Calculated properties

Formula, Space group, Functional, Result
thallium ruthenium fluoride Tl2RuF6, "C2/m, no. 12", r2SCAN, minimum ruthenium–fluorine bond distance d_min 1.89 angstrom; minimum thallium–fluorine bond distance d_min 2.94 angstrom
nickel titanium germanide Ni2TiGe, "P6_3/mmc, no. 194", r2SCAN, minimum nickel–germanium bond distance d_min 2.37 angstrom; minimum nickel–titanium bond distance d_min 2.58 angstrom
ScZr2NiCu2Ga3, "Amm2, no. 38", r2SCAN, minimum copper–gallium bond distance d_min 2.51 angstrom; minimum nickel–gallium bond distance d_min 2.51 angstrom; minimum scandium–nickel bond distance d_min 2.67 angstrom; minimum zirconium–nickel bond distance d_min 2.68 angstrom
BaPd2Si, Pnma, r2SCAN, minimum palladium–silicon bond distance d_min 2.35 angstrom; minimum barium–palladium bond distance d_min 3.26 angstrom